Simulation summary

| compound | system | theory | remark | result |
|---|---|---|---|---|
| bare Ru(0001) | band of the Ru-C stretch of CH bonded to two C and Ru (mixed with the skeletal bend at CH bonded to two C and Ru; the higher in wavenumber of 2 such; one mode per cell) at the reacting site after the step aniline → NHPh* + H* (aniline dissociates at a bond to H), 1.0 nm² cell | r²SCAN+rVV10 | such values missed their lab check in r2SCAN+rVV10; the product may have lower forms | ν̃_harm 519 cm-1; ν̃_harm with H replaced by ²H 481 cm-1 |
| β-Si3N4(0001) with surface densities of 6.0 nm⁻² for NH2 and 6.0 nm⁻² for NH | band of the symmetric N-H stretch of weakly hydrogen-bonded NH2 bonded to Si (4 modes per cell) at the reacting site before the step N-MoF5* + NH3 → N-MoF4(NH2)* + HF (earlier: MoF6 binds at N-H and loses F as HF; one surface proton had also moved), 1.5 nm² supercell | r²SCAN+rVV10 | such values missed their lab check in r2SCAN+rVV10 | intensity-weighted ⟨ν̃_harm⟩ 3519 cm-1; ν̃_harm with H replaced by ²H 2545 cm-1 |
| clean Si(111)-2×2 with adatoms | band of the wag of BH2 bonded to Si (one mode per cell) at the reacting site after the step BH3(g) → BH2* + H* (at an adatom and the nearest rest atom (bare Si and bare Si)), 1.5 nm² cell | DFT (PBEsol) | the product may have lower forms | ν̃_harm 774 cm-1 |
| α-cristobalite SiO2(101) with 4.9 single silanols per nm² | band of the bend of OH bonded to Si (the 2nd highest in wavenumber of 3 such; one mode per cell) at the reacting site after the step O-H* + SiMe2(NMe2)2 → O-SiMe2(NMe2)* + HNMe2, 1.6 nm² cell | rev-vdW-DF2 | such values missed their lab check in r2SCAN+rVV10; the product may have lower forms | ν̃_harm 1042 cm-1 |